Calculated properties

[rev-vdW-DF2] SiI3N(C(CH3)(NCH(CH3)2))(CH(CH3)2) adsorbed on Ni-terminated δ-Ni2Si(100) (axes b < a < c) (remark: this method missed its lab check on binding energies; a lower, chelated state may have been missed): ΔG_ads (harmonic approximation, 200 °C, 10 Pa) = -0.35 eV, ΔG_ads (harmonic approximation, 300 °C, 10 Pa) = -0.02 eV, ΔG_ads (harmonic approximation, 400 °C, 10 Pa) = 0.31 eV
[rev-vdW-DF2] adsorbed CH3NCH2 on Hf/N-terminated HfN(100) (remark: this method missed its lab check on binding energies; the program warned about an electronic state): ΔG_ads (harmonic approximation, 200 °C, 10 Pa) = -0.72 eV, ΔG_ads (harmonic approximation, 300 °C, 10 Pa) = -0.46 eV, ΔG_ads (harmonic approximation, 400 °C, 10 Pa) = -0.21 eV
[RPBE//rev-vdW-DF2] atomic I adsorbed on Mo/N-terminated β-Mo2N(001) (remark: the same calculation in rev-vdW-DF2 missed its lab check on binding energies): ΔG_ads (harmonic approximation, 200 °C, 10 Pa) = -2.08 eV, ΔG_ads (harmonic approximation, 300 °C, 10 Pa) = -1.87 eV, ΔG_ads (harmonic approximation, 400 °C, 10 Pa) = -1.67 eV
[rev-vdW-DF2] adsorbed HCl on Co(0001) (remark: this method missed its lab check on binding energies): ΔG_ads (harmonic approximation, 200 °C, 10 Pa) = 0.70 eV, ΔG_ads (harmonic approximation, 300 °C, 10 Pa) = 0.89 eV, ΔG_ads (harmonic approximation, 400 °C, 10 Pa) = 1.07 eV
[r2SCAN+rVV10//rev-vdW-DF2] HI adsorbed on N-terminated ε-TaN(10-11) (remark: the same calculation in rev-vdW-DF2 missed its lab check on binding energies; some starts fell apart, so it may be short-lived): ΔG_ads (harmonic approximation, 200 °C, 10 Pa) = -0.14 eV, ΔG_ads (harmonic approximation, 300 °C, 10 Pa) = 0.09 eV, ΔG_ads (harmonic approximation, 400 °C, 10 Pa) = 0.31 eV
[optB88-vdW//rev-vdW-DF2] Ru(EtCp)2 adsorbed on Ru(10-15) (remark: the same calculation in rev-vdW-DF2 missed its lab check on binding energies): ΔG_ads (harmonic approximation, 200 °C, 10 Pa) = -1.72 eV, ΔG_ads (harmonic approximation, 300 °C, 10 Pa) = -1.44 eV, ΔG_ads (harmonic approximation, 400 °C, 10 Pa) = -1.17 eV
[r2SCAN+rVV10//rev-vdW-DF2] cyclo[C(CH2CH3)CH2CH2CH2CH] adsorbed on Ir(211) (remark: the same calculation in rev-vdW-DF2 missed its lab check on binding energies): ΔG_ads (harmonic approximation, 200 °C, 10 Pa) = -1.44 eV, ΔG_ads (harmonic approximation, 300 °C, 10 Pa) = -1.15 eV, ΔG_ads (harmonic approximation, 400 °C, 10 Pa) = -0.87 eV
[rev-vdW-DF2] MoO2Cl* on tetragonal MoSi2(110) (Mo/Si termination) (remark: this method missed its lab check on binding energies): ΔG_ads (harmonic approximation, 200 °C, 10 Pa) = -3.01 eV, ΔG_ads (harmonic approximation, 300 °C, 10 Pa) = -2.71 eV, ΔG_ads (harmonic approximation, 400 °C, 10 Pa) = -2.42 eV
[r2SCAN+rVV10//rev-vdW-DF2] adsorbed SiH(CH3)3 on Ni(111) (remark: the same calculation in rev-vdW-DF2 missed its lab check on binding energies): ΔG_ads (harmonic approximation, 200 °C, 10 Pa) = 0.59 eV, ΔG_ads (harmonic approximation, 300 °C, 10 Pa) = 0.81 eV, ΔG_ads (harmonic approximation, 400 °C, 10 Pa) = 1.02 eV
[r2SCAN+rVV10//rev-vdW-DF2] SiH3I adsorbed on Si-terminated CoSi2(111) (remark: the same calculation in rev-vdW-DF2 missed its lab check on binding energies): ΔG_ads (harmonic approximation, 200 °C, 10 Pa) = 0.76 eV, ΔG_ads (harmonic approximation, 300 °C, 10 Pa) = 0.98 eV, ΔG_ads (harmonic approximation, 400 °C, 10 Pa) = 1.20 eV
[r2SCAN+rVV10//rev-vdW-DF2] Hacac adsorbed on Si-terminated MnP-type RhSi(011) (axes b < a < c), Hacac: acetylacetone (enol) (remark: the same calculation in rev-vdW-DF2 missed its lab check on binding energies): ΔG_ads (harmonic approximation, 200 °C, 10 Pa) = -0.24 eV, ΔG_ads (harmonic approximation, 300 °C, 10 Pa) = 0.05 eV, ΔG_ads (harmonic approximation, 400 °C, 10 Pa) = 0.33 eV
[r2SCAN+rVV10//rev-vdW-DF2] ZrI3 adsorbed on Si-terminated ZrSi2(021) (axes c < a < b) (remark: the same calculation in rev-vdW-DF2 missed its lab check on binding energies): ΔG_ads (harmonic approximation, 200 °C, 10 Pa) = -2.50 eV, ΔG_ads (harmonic approximation, 300 °C, 10 Pa) = -2.21 eV, ΔG_ads (harmonic approximation, 400 °C, 10 Pa) = -1.92 eV
[optB88-vdW//rev-vdW-DF2] atomic Br adsorbed on Si/Ti-terminated C54-TiSi2(131) (axes a < b < c) (remark: the same calculation in rev-vdW-DF2 missed its lab check on binding energies): ΔG_ads (harmonic approximation, 200 °C, 10 Pa) = -2.84 eV, ΔG_ads (harmonic approximation, 300 °C, 10 Pa) = -2.64 eV, ΔG_ads (harmonic approximation, 400 °C, 10 Pa) = -2.44 eV
[rev-vdW-DF2] SiH4 adsorbed on Ru/Si-terminated CsCl-type RuSi(110) (remark: this method missed its lab check on binding energies; some starts fell apart, so it may be short-lived): ΔG_ads (harmonic approximation, 200 °C, 10 Pa) = -0.43 eV, ΔG_ads (harmonic approximation, 300 °C, 10 Pa) = -0.19 eV, ΔG_ads (harmonic approximation, 400 °C, 10 Pa) = 0.04 eV
[optB88-vdW//rev-vdW-DF2] NO adsorbed on Ni/Si-terminated NiSi(111) (remark: the same calculation in rev-vdW-DF2 missed its lab check on binding energies): ΔG_ads (harmonic approximation, 200 °C, 10 Pa) = -1.56 eV, ΔG_ads (harmonic approximation, 300 °C, 10 Pa) = -1.29 eV, ΔG_ads (harmonic approximation, 400 °C, 10 Pa) = -1.03 eV
[optB88-vdW//rev-vdW-DF2] adsorbed NHNH on N/Ti-terminated TiN(100) (remark: the same calculation in rev-vdW-DF2 missed its lab check on binding energies): ΔG_ads (harmonic approximation, 200 °C, 10 Pa) = -0.84 eV, ΔG_ads (harmonic approximation, 300 °C, 10 Pa) = -0.58 eV, ΔG_ads (harmonic approximation, 400 °C, 10 Pa) = -0.33 eV
[optB88-vdW//rev-vdW-DF2] WF4 surface species on an WSi2(112) slab (tetragonal, Si-terminated) (remark: the same calculation in rev-vdW-DF2 missed its lab check on binding energies; some starts fell apart, so it may be short-lived): ΔG_ads (harmonic approximation, 200 °C, 10 Pa) = -1.26 eV, ΔG_ads (harmonic approximation, 300 °C, 10 Pa) = -0.99 eV, ΔG_ads (harmonic approximation, 400 °C, 10 Pa) = -0.73 eV
[r2SCAN+rVV10//rev-vdW-DF2] AlCpI2 adsorbed on Al/Rh-terminated RhAl(110) (remark: the same calculation in rev-vdW-DF2 missed its lab check on binding energies; some starts fell apart, so it may be short-lived): ΔG_ads (harmonic approximation, 200 °C, 10 Pa) = -2.00 eV, ΔG_ads (harmonic approximation, 300 °C, 10 Pa) = -1.68 eV, ΔG_ads (harmonic approximation, 400 °C, 10 Pa) = -1.37 eV
[optB88-vdW//rev-vdW-DF2] Ta(CH3O)5 adsorbed on Si-terminated TaSi2(10-12) (remark: the same calculation in rev-vdW-DF2 missed its lab check on binding energies): ΔG_ads (harmonic approximation, 200 °C, 10 Pa) = -0.02 eV, ΔG_ads (harmonic approximation, 300 °C, 10 Pa) = 0.34 eV, ΔG_ads (harmonic approximation, 400 °C, 10 Pa) = 0.69 eV
[r2SCAN+rVV10//rev-vdW-DF2] AlCl3* on Al-terminated RuAl(100) (remark: the same calculation in rev-vdW-DF2 missed its lab check on binding energies): ΔG_ads (harmonic approximation, 200 °C, 10 Pa) = -1.35 eV, ΔG_ads (harmonic approximation, 300 °C, 10 Pa) = -1.09 eV, ΔG_ads (harmonic approximation, 400 °C, 10 Pa) = -0.83 eV
[optB88-vdW//rev-vdW-DF2] adsorbed AlClI2 on Al/Ni-terminated NiAl(110) (remark: the same calculation in rev-vdW-DF2 missed its lab check on binding energies; a pose with a barely broken bond is lower; some starts fell apart, so it may be short-lived): ΔG_ads (harmonic approximation, 200 °C, 10 Pa) = -0.61 eV, ΔG_ads (harmonic approximation, 300 °C, 10 Pa) = -0.34 eV, ΔG_ads (harmonic approximation, 400 °C, 10 Pa) = -0.08 eV
[RPBE//rev-vdW-DF2] adsorbed HCOOH on W(110) (remark: the same calculation in rev-vdW-DF2 missed its lab check on binding energies): ΔG_ads (harmonic approximation, 200 °C, 10 Pa) = 0.56 eV, ΔG_ads (harmonic approximation, 300 °C, 10 Pa) = 0.84 eV, ΔG_ads (harmonic approximation, 400 °C, 10 Pa) = 1.11 eV
[optB88-vdW//rev-vdW-DF2] C2H4 adsorbed on Al-terminated Al3Ti(110) (remark: the same calculation in rev-vdW-DF2 missed its lab check on binding energies): ΔG_ads (harmonic approximation, 200 °C, 10 Pa) = 0.71 eV, ΔG_ads (harmonic approximation, 300 °C, 10 Pa) = 0.97 eV, ΔG_ads (harmonic approximation, 400 °C, 10 Pa) = 1.22 eV
[r2SCAN+rVV10//rev-vdW-DF2] Al(CH3CH(CH2)CH3)2(hfac) adsorbed on Al-terminated θ-CuAl2(001), hfac: hexafluoroacetylacetonate (remark: the same calculation in rev-vdW-DF2 missed its lab check on binding energies): ΔG_ads (harmonic approximation, 200 °C, 10 Pa) = -1.16 eV, ΔG_ads (harmonic approximation, 300 °C, 10 Pa) = -0.82 eV, ΔG_ads (harmonic approximation, 400 °C, 10 Pa) = -0.49 eV
[optB88-vdW//rev-vdW-DF2] adsorbed Al(C2H5)2Cl on Al/Sc-terminated Al3Sc(111) (remark: the same calculation in rev-vdW-DF2 missed its lab check on binding energies): ΔG_ads (harmonic approximation, 200 °C, 10 Pa) = -0.42 eV, ΔG_ads (harmonic approximation, 300 °C, 10 Pa) = -0.15 eV, ΔG_ads (harmonic approximation, 400 °C, 10 Pa) = 0.13 eV
[rev-vdW-DF2] AlBr3 adsorbed on Al-terminated γ-TiAl(110) (remark: this method missed its lab check on binding energies): ΔG_ads (harmonic approximation, 200 °C, 10 Pa) = -0.82 eV, ΔG_ads (harmonic approximation, 300 °C, 10 Pa) = -0.56 eV, ΔG_ads (harmonic approximation, 400 °C, 10 Pa) = -0.31 eV
[rev-vdW-DF2] SiCl4* on Si-terminated NiSi2(111) (remark: this method missed its lab check on binding energies): ΔG_ads (harmonic approximation, 200 °C, 10 Pa) = 0.77 eV, ΔG_ads (harmonic approximation, 300 °C, 10 Pa) = 1.00 eV, ΔG_ads (harmonic approximation, 400 °C, 10 Pa) = 1.23 eV
[rev-vdW-DF2] adsorbed BH2OH on Mo(111) (remark: this method missed its lab check on binding energies): ΔG_ads (harmonic approximation, 200 °C, 10 Pa) = -0.68 eV, ΔG_ads (harmonic approximation, 300 °C, 10 Pa) = -0.42 eV, ΔG_ads (harmonic approximation, 400 °C, 10 Pa) = -0.16 eV
[r2SCAN+rVV10//rev-vdW-DF2] adsorbed SiCl3CH3 on Cu(111) (remark: the same calculation in rev-vdW-DF2 missed its lab check on binding energies): ΔG_ads (harmonic approximation, 200 °C, 10 Pa) = 0.66 eV, ΔG_ads (harmonic approximation, 300 °C, 10 Pa) = 0.89 eV, ΔG_ads (harmonic approximation, 400 °C, 10 Pa) = 1.13 eV
[rev-vdW-DF2] adsorbed SiO on Rh(111) (remark: this method missed its lab check on binding energies): ΔG_ads (harmonic approximation, 200 °C, 10 Pa) = -1.72 eV, ΔG_ads (harmonic approximation, 300 °C, 10 Pa) = -1.49 eV, ΔG_ads (harmonic approximation, 400 °C, 10 Pa) = -1.26 eV
[r2SCAN+rVV10//rev-vdW-DF2] CO2 adsorbed on Si-terminated NbSi2(10-12) (remark: the same calculation in rev-vdW-DF2 missed its lab check on binding energies; the surface itself rearranges; some starts fell apart, so it may be short-lived): ΔG_ads (harmonic approximation, 200 °C, 10 Pa) = 0.49 eV, ΔG_ads (harmonic approximation, 300 °C, 10 Pa) = 0.73 eV, ΔG_ads (harmonic approximation, 400 °C, 10 Pa) = 0.96 eV
[RPBE//rev-vdW-DF2] CH2CCCCH2 on a ScSi(010) surface terminated by both Sc and Si atoms (indexed with c < a < b) (remark: the same calculation in rev-vdW-DF2 missed its lab check on binding energies): ΔG_ads (harmonic approximation, 200 °C, 10 Pa) = -0.86 eV, ΔG_ads (harmonic approximation, 300 °C, 10 Pa) = -0.58 eV, ΔG_ads (harmonic approximation, 400 °C, 10 Pa) = -0.30 eV